Simulation summary

compound & symmetry & functional & remark & result \\
\hline
BaYZn3GaO7 & P63mc & HSE & - & computed direct band gap 4.02 eV; computed E_g (with SOC) 4.01 eV \\
La4O4Te3 & #38 & HSE & - & computed direct band gap 1.54 eV; computed E_g (with SOC) 1.47 eV; computed SOC-corrected minimum direct gap 1.50 eV \\
LiAg(BF4)2 & P-3m1 & r²SCAN & - & computed direct band gap 4.64 eV \\
Ba2CuAmO6 & #139 & HSE & - & computed direct band gap 1.97 eV \\
Rb3NaCe2S6 & #12 & HSE & - & computed direct band gap 2.54 eV; computed E_g (with SOC) 2.39 eV \\
LiPuF4 & #88 & r²SCAN & - & computed direct band gap 1.03 eV; computed E_g (with SOC) 0.86 eV \\
HgRu(SO4)2 & #2 & HSE & - & computed direct band gap 1.49 eV \\
CaBiO3 & #146 & GW (G0W0@r²SCAN) & - & computed direct band gap 3.73 eV; QP weight at the VBM 0.75; quasiparticle renormalization factor Z at the CBM 0.77; computed E_g (with SOC) 3.48 eV; computed SOC-corrected minimum direct gap 3.69 eV \\
MnAl2WO8 & #65 & HSE & - & computed direct band gap 2.32 eV; computed E_g (with SOC) 2.32 eV \\
Tl3CrPu2Se6 & #12 & r²SCAN+rVV10 & - & computed direct band gap 0.18 eV; computed E_g (with SOC) 0.00 eV \\
CaZrS3 & Pnma & HSE & - & computed direct band gap 2.13 eV; computed E_g (with SOC) 2.04 eV \\
TlTbMgBr6 & #163 & r²SCAN+rVV10 & 4f levels left out & computed direct band gap 3.94 eV; computed E_g (with SOC) 3.81 eV; computed SOC-corrected minimum direct gap 3.81 eV \\
Ba4LuRe2O12 & #166 & HSE & - & computed direct band gap 0.23 eV \\
Al2Si2O5(OH)4 & #1 & HSE & - & computed direct band gap 7.17 eV; computed E_g (with SOC) 7.07 eV \\
C12H8CdN8S2 & #2 & HSE & - & computed direct band gap 4.29 eV; computed E_g (with SOC) 4.26 eV \\
LaCuSnS3 & #11 & HSE & - & computed direct band gap 1.88 eV; computed E_g (with SOC) 1.88 eV; computed SOC-corrected minimum direct gap 1.88 eV \\